Simulation summary

Within MACE-MPA-0 (machine-learned potential), Na6Bi2SC4O16 (space group Fd-3) is found to have a volume of 13.3 Å³/atom.

Tl2PbBr4 (space group C2/m) was studied in PET-MAD-S 1.6 (machine-learned potential), where its volume equals 36.6 Å³/atom.

Within r2SCAN+D3(BJ), HfZrVSe6 (space group R3) is found to have a volume of 23.4 Å³/atom.

Lu2NiO4 (space group Fmmm) was studied in DFT-PBEsol, where its volume equals 11.2 Å³/atom.